Computed values

compound & symmetry & case & method & remark & electron affinity [eV] \\
\hline
In₄GaP₃As₂ (100) & Imm2 & film 4.1 angstroms in thickness & hybrid DFT (HSE06) & - & 3.41 \\
MgPb2SSe2 & P3m1 & (11-20) surface, 10.2 Å film & hybrid DFT (HSE06) & - & 3.25 \\
TlCl₂Br & Cm & two-dimensional (2D) nanosheet, 2 monolayers & rVV10 & doubtful & 5.81 \\
Cs₂CaF₄ (001) & I4/mmm & film 22.1 angstroms in thickness & vdW-DF3-opt2 & - & 1.20 \\